Simulation summary

HSE06 run on CuNiGe3O8 (Cm), -2.25% biaxial strain in the (100) plane, other dimensions held (remark: doubtful: two programs disagree under PBEsol) finished: theoretical band gap = 3.62 eV
BLYP run on Na2Pd3O4 (sodium palladium oxide) (Immm), -1% [001] uniaxial strain finished: theoretical band gap = 0.22 eV
r²SCAN run on CrB (Cmcm), +3.6% shear strain between [100] and [010] finished: theoretical band gap = 0.00 eV; vs experiment: unstrained CrB (orthorhombic, Bf type, Cmcm): band gap = 0 eV (metallic, no gap)
HSE06 run on CdZn7S5Se3 (P3m1) finished: theoretical band gap = 2.42 eV
MS2 run on AgSnSeF (P4/nmm) finished: theoretical band gap = 0.98 eV
HSE06 run on BaScGeF (P4/nmm), -1% biaxial strain in the (110) plane finished: theoretical band gap = 1.34 eV
HSE06 run on Hf3TiP4 (hafnium titanium phosphide) (P3m1), under 5 GPa finished: theoretical band gap = 0.00 eV
HSE06+D3(BJ) run on 3R-molybdenum disulfide, biaxially strained by -2.4% in the (0001) plane, cell otherwise fixed finished: theoretical band gap = 1.49 eV